binary-encounter-Bethe (BEB) theory on Hartree-Fock orbitals with an ωB97M-V threshold predicts that gaseous InH (name: indium monohydride) (remark: this method missed its lab check) has a maximum total electron ionization cross section σ_max of 5.26 Å².
binary-encounter-Bethe (BEB) theory on Hartree-Fock orbitals with an ωB97M-V threshold gives gaseous Sn(OH)4 (name: tetrahydroxotin) (remark: this method missed its lab check) a maximum total electron ionization cross section σ_max of 9.73 Å².
binary-encounter-Bethe (BEB) theory on Hartree-Fock orbitals with an ωB97M-V threshold gives gaseous SnCl4(OMe2) (name: tetrachloro(dimethyl ether)tin) (remark: this method missed its lab check) a maximum total electron ionization cross section σ_max of 21.9 Å².
binary-encounter-Bethe (BEB) theory on Hartree-Fock orbitals with an ωB97M-V threshold gives gaseous B(CH2SiMe3)Cl2 (name: dichloro(trimethylsilylmethyl)borane) (remark: this method missed its lab check) a maximum total electron ionization cross section σ_max of 21.7 Å².